r²SCAN+rVV10//rev-vdW-DF2 predicts that Al/Ni-terminated NiAl(110) with adsorbed AlH2I (remark: the same calculation in rev-vdW-DF2 missed its lab check) has an adsorption energy (negative if bound) of -2.48 eV and a formation energy (against Al(s), HI(g) and H2(g)) of -2.47 eV. r²SCAN on r²SCAN+rVV10 geometries gives a surface Si atom (bonded to 2 Si and Ge, and to O of the adsorbate; 0.7 Å below the adsorbate-free surface's top heavy atom) beside intact adsorbed MeOH on clean, dimerized Si0.5Ge0.5(100) with p(2x2) dimer buckling (coverage 0.82 per nm²) (remark: one random arrangement of the alloy) a Bader charge of Si (ground state) of 0.24 e and a Bader charge of Si (with the core hole, counting its charge) of -0.44 e. r2SCAN meta-GGA predicts that iridium (Ir) (space group Fm-3m) (in shear on (111) along [11-2], other stresses relaxed) (remark: this method missed its lab check; in r2SCAN an instability sets in before the peak) has an ideal shear strength (first peak of the true stress) of 20.1 GPa and a ratio of the ideal strength to the shear modulus of 0.094. HSE06 ΔSCF gives an added F atom (bonded to 1 C at 1.43 Å; 0.6 Å into the amorphous SiO2 from the interface at the C face (000-1) of 4H-SiC) at a C dangling bond (backed by three Si) with added F (charge -2; 0.1 Å into the 4H-SiC from the interface at the C face (000-1) of 4H-SiC) in a stack of model 3 of a 4H-SiC slab with SiO2-covered polar surfaces (remark: atoms' shifts narrowly missed their lab check; one small model of the interface) a core-level F 1s binding energy (from the valence band maximum of 4H-SiC, calibrated to one measured line) of 682.97 eV. HSE06 on r²SCAN geometries gives a Zn atom (bonded to 4 O; 3.94 Å from the defect) at interstitial H (charge -1; as a hydroxyl; nearest metals Zn at 2.5 Å, Zn at 2.6 Å, In at 2.7 Å, In at 2.8 Å and Zn at 2.9 Å) in amorphous indium gallium zinc oxide with an atomic ratio of In:Ga:Zn = 1:1:4 (remark: such values missed their lab check; a learned potential made the glass; it may ionize in a larger cell; metals trap two of the electrons, and in HSE06 such forms are almost never as stable as charge +1) a quadrupole coupling C_Q of ⁶⁷Zn of -25.4 MHz. rev-vdW-DF2 predicts that the reaction SiClOCH(CH2N(CH3)2)(CH3)* → SiOCH(CH2N(CH3)2)(CH3)* + Cl* on Ni/Si-terminated NiSi(010) (axes b < a < c) (remark: the surface itself rearranges) has a Si-Cl distance in the transition state (breaking bond) of 3.25 Å, a magnitude of the transition state's imaginary frequency (rigid slab) of 22 cm-1, a net Bader charge on the adsorbate in the transition state of -0.21 e and a zero-point correction to the forward barrier of -0.01 eV. CCSD(T)//ωB97X-D3(BJ) gives the gas-phase ion-pair formation e⁻ + GeMe(SiH3) → GeMe⁺ + SiH3⁻ + e⁻ (remark: not checked against measurements) a thermochemical threshold energy at 0 K of 8.03 eV. rev-vdW-DF2//r²SCAN+rVV10 predicts that the reaction [C8H17O3P]H* + MoCl5 → [C8H17O3P]MoCl4* + HCl at a full inhibitor layer of octylphosphonic acid (bound by OctPO3H2 + NH2* → PC8H18O3* + NH3; 4.3 per nm²), less one molecule per cell, on amorphous Si3N4, surface groups: 4.3 NH2/nm² + 4.3 NH/nm² (1.16 nm² cell) (remark: not checked against measurements; an unconfirmed saddle; its edge-sharing tetrahedra may be unusually reactive; one patch of a glass that a learned potential made; the reference layer relaxed to a lower form; the slab has a lower form) has a transition-state energy (relative to the separated reactants) of 0.60 eV and an activation barrier (from the adsorbed state) of 1.06 eV.